Computed values

MACE-MPA-0 (machine-learned potential) gives a scandium orthoniobate(010) slab (C2/c, monoclinic) (thickness t = 5.2 Å) (remark: doubtful: the cells may differ in a second way, such as a distortion that only some of them made, so their differences needn't come from the stated change) a surface energy of 0.84 J/m².
HSE gives a BeCs4P2(11-20) slab (R-3m, rhombohedral) (thickness t = 9.0 Å) a computed smallest direct gap of 0.955 eV.
GGA-PBEsol predicts that ZrRhAs (P-62m) has a formation energy of -1.07 eV per atom.
r²SCAN predicts that the point defect P_Sn in pyrite-type stannic oxide (substituted fraction x = 1/8) has a substitution energy of 2.53 eV.